Simulation summary

[r2SCAN with semicore states] a-InZnO (In:Zn = 2:1), O atom (bonded to 2 In and 2 Zn at 1.95 to 2.14 Å), defect-free, melt-quenched sample 8 (remark: such values missed their lab check; a learned potential made the glass): ¹⁷O NMR quadrupolar coupling parameter C_Q = 1.34 MHz
[HSE06 on r2SCAN geometries] a-InGaO (In:Ga = 2:1), O atom (bonded to 3 In; 3.03 Å from the defect) at an O vacancy holding one H (charge +1; as H on metal; the missing O was bonded to 4 In; nearest metals In at 2.0 Å, In at 2.2 Å, In at 2.3 Å, In at 2.6 Å and In at 3.6 Å) (remark: such values missed their lab check; a learned potential made the glass): ¹⁷O NMR quadrupolar coupling parameter C_Q = 5.73 MHz
[r2SCAN with semicore states] amorphous In2O3, O atom (bonded to 4 In at 2.11 to 2.21 Å), defect-free, quenched sample 5 (remark: such values missed their lab check; a learned potential made the glass): ¹⁷O NMR quadrupolar coupling parameter C_Q = -1.58 MHz
[HSE06 on r2SCAN geometries] amorphous In-Ga-Zn-O (In:Ga:Zn = 2:3:1), O atom (bonded to 2 In and 1 Ga; to 1 In, 1 Ga and 1 Zn without the defect; 3.46 Å from the defect) at interstitial H (charge +1; as a hydroxyl; nearest metals Zn at 2.5 Å, Ga at 2.6 Å, In at 2.6 Å, In at 2.7 Å and In at 2.7 Å) (remark: such values missed their lab check; a learned potential made the glass): ¹⁷O NMR quadrupolar coupling parameter C_Q = 3.33 MHz
[LAK on r2SCAN geometries] amorphous In-Ga-Zn-O (In:Ga:Zn = 4:1:1), O atom (bonded to 1 In, 1 Ga and 2 Zn; 2.55 Å from the defect) at an O vacancy holding one H (charge -1; as H on metal; the missing O was bonded to 3 In and 1 Zn; nearest metals In at 1.9 Å, Zn at 2.2 Å, In at 2.3 Å, In at 2.5 Å and Ga at 3.2 Å) (remark: such values missed their lab check; a learned potential made the glass; it may ionize in a larger cell; metals trap two of the electrons, and in HSE06 such forms are almost never as stable as charge +1; the sign means little, as η is near 1): ¹⁷O NMR quadrupolar coupling parameter C_Q = 2.43 MHz
[HSE06 on r2SCAN geometries] a-InZnO (In:Zn = 1:3), O atom (bonded to 1 In and 3 Zn; to 1 In and 2 Zn without the defect; 3.31 Å from the defect) at interstitial H (charge -1; as a hydroxyl; nearest metals Zn at 2.5 Å, Zn at 2.6 Å, Zn at 2.7 Å, Zn at 2.7 Å and Zn at 2.8 Å) (remark: such values missed their lab check; a learned potential made the glass; it may ionize in a larger cell; metals trap two of the electrons, and in HSE06 such forms are almost never as stable as charge +1; includes a lasting rearrangement of the glass): ¹⁷O NMR quadrupolar coupling parameter C_Q = -2.98 MHz
[LAK on r2SCAN geometries] amorphous In-Ga-Zn-O (In:Ga:Zn = 2:1:3), O atom (bonded to 3 In and 1 Zn at 2.02 to 2.39 Å), defect-free, melt-quenched sample 5 (remark: such values missed their lab check; a learned potential made the glass): ¹⁷O NMR quadrupolar coupling parameter C_Q = 2.71 MHz
[r2SCAN with semicore states] a-GaZnO (Ga:Zn = 2:1), O atom (bonded to 2 Ga and 1 Zn at 1.80 to 1.97 Å), defect-free, melt-quenched sample 4 (remark: such values missed their lab check; a learned potential made the glass): ¹⁷O NMR quadrupolar coupling parameter C_Q = 5.24 MHz
[LAK on r2SCAN geometries] a-GaZnO (Ga:Zn = 1:1), O atom (bonded to 2 Ga and 1 Zn; 3.25 Å from the defect) at interstitial H (charge -1; as a hydroxyl; nearest metals Zn at 2.4 Å, Zn at 2.5 Å, Ga at 2.6 Å, Zn at 2.7 Å and Ga at 2.9 Å) (remark: such values missed their lab check; a learned potential made the glass; metals trap two of the electrons): ¹⁷O NMR quadrupolar coupling parameter C_Q = 5.23 MHz
[LAK on r2SCAN geometries] amorphous In-Ga-Zn oxide (In:Ga:Zn = 3:2:1), O atom (bonded to 2 In and 1 Zn at 2.00 to 2.12 Å), defect-free, quenched sample 7 (remark: such values missed their lab check; a learned potential made the glass; the sign means little, as η is near 1): ¹⁷O NMR quadrupolar coupling parameter C_Q = -3.48 MHz
[LAK on r2SCAN geometries] amorphous InGaZnO4 quenched at 3 K/ps, O atom (bonded to 1 In and 2 Ga; 2.98 Å from the defect) at an O vacancy with one H 3.7 Å away (charge -1; as H on metal; the missing O was bonded to 1 In, 1 Ga and 2 Zn; the metals nearest to the vacant site are Ga at 1.2 Å, Ga at 1.7 Å, Ga at 2.8 Å, Zn at 3.0 Å and In at 3.3 Å) (remark: such values missed their lab check; a learned potential made the glass; it may ionize in a larger cell; metals trap two of the electrons, and in HSE06 such forms are almost never as stable as charge +1): ¹⁷O NMR quadrupolar coupling parameter C_Q = 3.76 MHz
[LAK on r2SCAN geometries] amorphous In-Ga-Zn-O (In:Ga:Zn = 1:4:1), O atom (bonded to 1 In, 2 Ga and 1 Zn; 2.44 Å from the defect) at an O vacancy holding one H (charge -1; as H on metal; the missing O was bonded to 1 In, 2 Ga and 1 Zn; nearest metals Ga at 1.7 Å, Zn at 2.1 Å, In at 2.3 Å, Ga at 2.6 Å and Ga at 3.4 Å) (remark: such values missed their lab check; a learned potential made the glass; metals trap two of the electrons, and in HSE06 such forms are almost never as stable as charge +1; includes a lasting rearrangement of the glass; the sign means little, as η is near 1): ¹⁷O NMR quadrupolar coupling parameter C_Q = 1.73 MHz
[r2SCAN] a-GaZnO (Ga:Zn = 1:2), O atom (bonded to 1 Ga and 3 Zn; 3.93 Å from the defect) at an O vacancy holding two H (charge +2; as one H on metal and a hydroxyl; the missing O was bonded to 1 Ga and 3 Zn; nearest metals Zn at 1.7 Å, Zn at 2.0 Å, Zn at 2.9 Å, Ga at 3.0 Å and Zn at 3.1 Å) (remark: such values missed their lab check; a learned potential made the glass; includes a lasting rearrangement of the glass): ¹⁷O NMR quadrupolar coupling parameter C_Q = -2.89 MHz, EFG tensor asymmetry = 0.59
[r2SCAN] amorphous In-Ga oxide (In:Ga = 3:1), O atom (bonded to 3 In; 3.91 Å from the defect) at interstitial H (charge -1; as H on metal; nearest metals In at 1.9 Å, In at 2.0 Å, Ga at 2.7 Å, In at 3.2 Å and In at 3.2 Å) (remark: such values missed their lab check; a learned potential made the glass; usually not the lowest form at this charge; includes a lasting rearrangement of the glass): ¹⁷O NMR quadrupolar coupling parameter C_Q = 3.90 MHz, EFG tensor asymmetry = 0.58
[LAK on r2SCAN geometries] amorphous In-Ga-Zn oxide (In:Ga:Zn = 1:3:6), O atom (bonded to 2 Ga and 2 Zn; 2.95 Å from the defect) at interstitial H (charge +1; as a hydroxyl; nearest metals Zn at 2.5 Å, Ga at 2.7 Å, In at 2.8 Å, Zn at 3.0 Å and Zn at 3.1 Å) (remark: such values missed their lab check; a learned potential made the glass; the sign means little, as η is near 1): ¹⁷O NMR quadrupolar coupling parameter C_Q = -3.28 MHz
[LAK on r2SCAN geometries] amorphous In-Ga-Zn-O (In:Ga:Zn = 3:1:1), O atom (bonded to 1 In and 2 Ga; 3.97 Å from the defect) at an O vacancy (charge 0; the missing O was bonded to 1 In and 2 Ga; nearest metals In at 1.4 Å, Ga at 1.8 Å, Ga at 2.3 Å, In at 3.5 Å and In at 3.5 Å) (remark: such values missed their lab check; a learned potential made the glass; it may ionize in a larger cell): ¹⁷O NMR quadrupolar coupling parameter C_Q = 3.90 MHz